Calculated properties

## NaAgIn2Te4 (I-42m, tetragonal)
DFT (PBEsol) results
remark: doubtful: the gap is so narrow that the bands may be inverted
CBM effective mass: 0.05 mₑ

## Ag2HgGeSSe3 (Cm, monoclinic)
r2SCAN meta-GGA results
remark: doubtful: the gap is so narrow that the bands may be inverted
CBM effective mass: 0.06 mₑ

## HgIn2PbCl4 (C2/m, monoclinic)
r2SCAN meta-GGA results
CBM effective mass: 0.41 mₑ

## ordered GaSe0.125S0.875 (Cm, monoclinic)
r2SCAN+D3(BJ) results
remark: doubtful
CBM effective mass: 0.54 mₑ

## Ga2TeS (C2/m)
PBEsol+D3(BJ) results
remark: doubtful
CBM effective mass: 0.30 mₑ

## CrSbSe (P213, cubic)
DFT (PBEsol) results
CBM effective mass: 0.44 mₑ

## InAl2AsSb2 (Imm2)
HSE06 hybrid DFT results
CBM effective mass: 0.09 mₑ

## ZnSc2SnN4 (Pm, monoclinic)
DFT (PBEsol) results
CBM effective mass: 0.18 mₑ